Calculated properties

YRu2B2 in Fddd
functional: r2SCAN
bulk modulus B_0: 191 GPa

Pd3AgB in Pm-3m
functional: r2SCAN
V/N: 14.4 Å^3/atom

ZrPtCu4 in F-43m
functional: r2SCAN
DOS at the Fermi level: 0.24 per eV per atom

Au7Sn2Ge2 in C2/m
functional: r2SCAN
ε′(633 nm): -21
imaginary part of the dielectric function at 633 nm: 24

CaCo(AsO4)(OH) in P2_12_12_1
functional: r²SCAN+U
number of 4p electrons per arsenic atom in filled states: 1.2
occupied As 4p band centre relative to the VBM: -5.80 eV
number of 2p electrons per oxygen atom in filled states: 5.1
occupied O 2p band centre relative to the VBM: -3.65 eV

InSb3 in Cmcm
functional: r²SCAN+rVV10
ΔE_f: -0.03 eV per atom

double perovskite Cs2AgInBr6 in Fm-3m
functional: r²SCAN+rVV10
m*_DOS (electrons): 0.21 m_e
N_C (300 K): 2.4e+18 per cm³
gap to the next-higher conduction band: 4.23 eV
hole effective mass m_h*: 0.64 m_e
valence band DOS mass: 4.0 m_e
effective density of states for holes at T = 300 K: 2e+20 per cm³

La8Ni2Rh in C2/m
functional: r2SCAN
plasma frequency: 2.22 eV
rms band velocity at the Fermi level: 2.63 ×10⁵ m/s
product of resistivity and mean free path: 28.0 ×10⁻¹⁶ Ω m²
ħω_p,min: 1.94 eV
maximum plasma frequency: 2.44 eV
ρλ product along the best axis: 24.0 ×10⁻¹⁶ Ω m²